We ran HSE06 on a Si atom (bonded to 1 H at 1.60 Å, 1 O at 1.63 Å and 2 Si at 2.33 to 2.34 Å; bonded to the added H; 0.4 Å into the Si from the interface) at interstitial H (charge +1; 1.4 Å into the Si from the interface) in a stack of SiO$_{2}$/Si(110) interface (remark: one small model of the interface) and found that its Si IAO charge (ground state) is 0.75 e.